Calculated properties

At the DD-r2SCANH level, monoclinic BPO4 (Pc, No. 7) shows a calculated band gap of 11.68 eV. According to hybrid DFT (HSE06), monoclinic LiAgPbO3 (C2/m, No. 12) has a calculated least direct gap of 1.20 eV. At the r2SCAN+rVV10 level, Bi2PtO2Br4 (Pnnm) shows a magnetic moment of 0.00 μB per atom. According to DFT (r2SCAN), triclinic Fe5Sc3O12 (P1, No. 1) has a formation energy of -2.44 eV per atom. At the DFT (r2SCAN) level, rhombohedral Hf4ZnC2N (R-3m, No. 166) shows a volume of 13.9 Å³ per atom. According to DFT (r2SCAN), Li5Ca3C6N3(CN2) (Cm) has a volume of 12.2 Å³ per atom. At the HSEsol level, orthorhombic Na2AuSb (Cmcm, No. 63) shows a calculated band gap of 0.59 eV. At the r2SCAN+rVV10 level, orthorhombic KBaCd3Bi4 (Cmc2_1, No. 36) shows a formation energy of -0.40 eV per atom. According to hybrid DFT (HSE06), tetragonal ZnO (P4_2/mnm, No. 136) has a calculated least direct gap of 2.54 eV. As measured, ZnO (P63mc) has a band gap of 3.2 eV (300 K). According to DD-RSH-CAM with spin-orbit coupling, KYSiS4 (P21) has a calculated band gap of 4.75 eV. According to DFT (r2SCAN), KYPt2As2 (P63/mmc) has a magnetic moment of 0.00 μB per atom. According to DFT (r2SCAN), triclinic CsGaSn2S6 (P1, No. 1) has a formation energy of -0.81 eV per atom. At the r2SCANh level, orthorhombic CsMg2Se2Br (Pmc2_1, No. 26) shows a calculated least direct gap of 3.85 eV and a density of 3.67 g/cm³. At the DFT-LDA level, tetragonal Ti4TaTc4 (I4mm, No. 107) shows a formation energy of -0.46 eV per atom. At the DFT (r2SCAN) level, monoclinic CrTi2Te4 (C2/m, No. 12) shows a largest atomic moment of 3.63 μB, a magnetisation of 0.39 T and a size of the spin polarisation at Fermi level of 100 %. At the DFT (r2SCAN) level, hexagonal Zr3Be5Zn (P-6m2, No. 187) shows a magnetic moment of 0.00 μB per atom.